DFT (r2SCAN) gives Ti2CSb [R-3m] an avg. Bader charge (Ti) of 1.50 e, an avg. Bader charge (C) of -2.14 e and an avg. Bader charge (Sb) of -0.86 e.
DFT (r2SCAN) predicts that MoRh6Ir2 intermetallic [#12] has an avg. Bader charge (Mo) of 1.11 e, an avg. Bader charge (Rh) of -0.07 e and an avg. Bader charge (Ir) of -0.34 e.